Computed values

Formula & Space group & Method & Remark & Result \\
\hline
Pd20Ag3Au & I4/mmm & HSE03 & - & calculated band gap 0.00 eV \\
Fe5Cr2 & I4/mmm & MEAM (force field) & without LO-TO splitting & top optical phonon 288 cm⁻¹ \\